Calculated properties

compound  symmetry  system  theory  remark  result
orthorhombic Ba₂Si  Pnma  -  HSE12s  -  calculated band gap 0.25 eV
cubic TiIrCuAl  F4̄3m  neutral copper monovacancy, 32-atom cell  PBEsol  -  mean density of states in a window of roughly ±0.4 eV centred on EF 0.678 states/eV per atom
TiCu2Ag6  Immm  -  HSEsol  doubtful: it includes the strain energy of another functional's geometry  mixing energy relative to TiCu₈ and TiAg₈ in the I4/mmm structure 50.38 meV/atom
triclinic BiInSb₂Te₆  P1  -  r2SCAN+D3(BJ)  -  cell length a 4.306 Å; lattice parameter b 4.306 Å; unit-cell edge length c 20.64 Å
orthorhombic VWCo₂Ge₂  Pmn2₁  -  r2SCAN+rVV10  -  mean density of states in a window of roughly ±0.4 eV centred on EF 0.686 states/eV per atom; mixing energy relative to VCoGe and WCoGe in the Pnma structure -7.646 meV/atom
(110) tetragonal Nb₄Mo₃Cr surface  P4/mmm  4.5 Å film  HSE12  doubtful  workfunction 4.45 eV
(001) monoclinic Pd₂Au surface  C2/c  4.6 Å film  r²SCAN  -  calculated band gap 0.00 eV
(100) tetragonal Zr₂AuAg surface  I4/mmm  6.3 Å film  HSE06  -  workfunction 3.79 eV